Computed values

GdTlTe2(11-20) surface (space group R-3m, rhombohedral), 8.8 Å film | HSE06 | magnetic moment per atom: 1.75 μ_B/atom
SrPdMnGe2(100) surface (space group I-4m2, tetragonal), 4.3 Å film | r2SCAN | magnetic moment per atom: 0.73 μ_B/atom
CoPt2 (space group Cmcm), (001) surface, 3.8 Å film | LDA | magnetic moment per atom: 0.91 μ_B/atom
Co3Ni (space group I4/mmm, tetragonal) | PBEsol | magnetic moment per atom: 1.39 μ_B/atom
Fe6CoPt2Ni(110) surface (space group P4mm, tetragonal), 5.8 Å film | PBEsol | magnetic moment per atom: 2.03 μ_B/atom
Co3B(100) surface (space group Pnma, orthorhombic), 12.7 Å film | PBEsol | magnetic moment per atom: 0.87 μ_B/atom
CoPtNi3(110) surface (space group I4mm, tetragonal), 7.3 Å film | HSE06 | magnetic moment per atom: 1.00 μ_B/atom
TbNiAl2(001) surface (space group Cmcm, orthorhombic), 3.4 Å film | HSE06 | magnetic moment per atom: 1.66 μ_B/atom